First-principles data

When a Pd substitutional on Ni in NiAl in #221 is calculated with optB86b-vdW on r2SCAN geometries (remark: not checked against measurements), the solution energy of Pd relative to bulk Pd and bulk Ni is -0.18 eV.

When an extra Mo atom in hydrogenated amorphous silicon, with 10% H (charge +2, Fermi level at mid-gap, mean over cells' lowest sites) is calculated with DD-PBE0 on r2SCAN geometries (remark: not checked against measurements; a learned potential made the glass; charge or spin leaves the guest in some cells; the glass settled further in some cells), the E_sol (ref. free Mo atom) is -4.98 eV.

We ran r2SCAN+rVV10 on one triplet O2 molecule in hydrogenated amorphous silicon-carbon alloy (a-SiC:H) with 42 at.% H (model composition Si40C44H60) (energetically preferred site in one glass model, centered 2.07 Å from the nearest atom of the unperturbed network, closest approach O–H at 1.97 Å) (remark: not checked against measurements; the glass is a bond-switching model; the search can miss sites where the gas takes an electron or reacts) and found that its gas insertion energy E_ins (w.r.t. the free gas, negative for binding) is 0.10 eV and its ZPE term in the dissolution energy is 0.04 eV.

When one NO molecule in hydrogenated a-C containing 36 atom % H (C96H54 supercell) (energetically preferred site in one glass model, centered 2.64 Å from the nearest atom of the unperturbed network, closest approach N–H at 2.37 Å) is calculated with r2SCAN+rVV10 (remark: not checked against measurements; the glass is a bond-switching model; the search can miss sites where the gas takes an electron or reacts), the gas insertion energy E_ins (w.r.t. the free gas, negative for binding) is -0.38 eV and the ZPE term in the dissolution energy is 0.02 eV.

We ran HSE06 on r2SCAN geometries on a-SiOₓ with x = 1.5 and one extra Ga atom (q = +1, midgap Fermi level, mean over the most stable site in each supercell) (remark: not checked against measurements; the glass is a bond-switching model) and found that its E_sol (ref. free Ga atom) is -0.98 eV.

When an Ti atom inserted into amorphous MoN (initially placed in the largest voids and relaxed, averaged over sites) is calculated with r2SCAN (remark: not checked against measurements; a learned potential made the glass), the heat of solution relative to bulk Ti is -2.28 eV.

When an extra Mo atom in hydrogenated amorphous silicon carbide (SiC:H) with 42% H (charge state 0, averaged over the lowest-energy site in each cell) is calculated with PBEsol on r2SCAN geometries (remark: not checked against measurements; the glass is a bond-switching model), the heat of solution relative to bulk Mo is 2.28 eV and the E_sol (ref. free Mo atom) is -4.84 eV.

We ran r2SCAN+rVV10 on r2SCAN geometries on an Cu atom inserted into amorphous Y2Si2O7 (q = +1, midgap Fermi level, mean over the most stable site in each supercell) (remark: not checked against measurements; a learned potential made the glass; the glass settled further in some cells) and found that its heat of solution relative to bulk Cu is 1.17 eV and its E_sol (ref. free Cu atom) is -2.96 eV.

We ran optB86b-vdW on r2SCAN geometries on Co on Ti's site in Ti in P63/mmc (remark: not checked against measurements) and found that its heat of solution of Co from bulk cobalt is 0.23 eV.

We ran RPBE on r2SCAN geometries on the W interstitial in Ta4N3 in #139 (ordered alloy) (remark: not checked against measurements) and found that its heat of solution of W from bulk tungsten is 8.73 eV.

When the Cu interstitial in TiTaN2 in #141 (ordered alloy) is calculated with r2SCAN (remark: not checked against measurements), the heat of solution of Cu from bulk copper is 7.09 eV.

We ran r2SCAN on the Mo interstitial in WSi2 in #139 (remark: not checked against measurements; may not be converged with the cell's size) and found that its heat of solution of Mo from bulk molybdenum is 8.20 eV.